Computed values

monoclinic NaIrCl₄ (space group C2/m, no. 12) by r2SCAN+rVV10 -> atomisation energy per atom including spin-orbit effects 3.37 eV/atom
triclinic C₁₀H₁₄B₂Cl₄N₂O₄Pt (space group P1̄, no. 2) by r2SCAN+rVV10 -> atomisation energy per atom including spin-orbit effects 4.73 eV/atom
TaPCl10 (space group P-1) by r2SCAN+rVV10 -> atomisation energy per atom including spin-orbit effects 3.31 eV/atom
triclinic copper tungstate (space group P1̄, no. 2) by r2SCAN -> atomisation energy per atom including spin-orbit effects 5.55 eV/atom
monoclinic ScWN₃ (space group P2₁/m, no. 11) by r2SCAN -> atomisation energy per atom including spin-orbit effects 6.31 eV/atom
orthorhombic MgPt₃O₆ (space group Cmmm, no. 65) by r2SCAN -> atomisation energy per atom including spin-orbit effects 4.57 eV/atom
Mg3PtH6 (space group Cmc21) by r2SCAN -> atomisation energy per atom including spin-orbit effects 2.68 eV/atom
monoclinic C₈H₆O₃W (space group P2₁/c, no. 14) by r2SCAN+rVV10 -> atomisation energy per atom including spin-orbit effects 5.37 eV/atom
monoclinic yttrium tantalate (space group P2₁/c, no. 14) by r2SCAN -> atomisation energy per atom including spin-orbit effects 7.37 eV/atom
rhombohedral Li₆IrO₆ (space group R3̄, no. 148) by r2SCAN -> atomisation energy per atom including spin-orbit effects 4.30 eV/atom
triclinic Zn₄Ta₂O₉ (space group P1̄, no. 2) by r2SCAN -> atomisation energy per atom including spin-orbit effects 5.40 eV/atom
monoclinic LiPtF₅ (space group C2/c, no. 15) by r2SCAN -> atomisation energy per atom including spin-orbit effects 3.59 eV/atom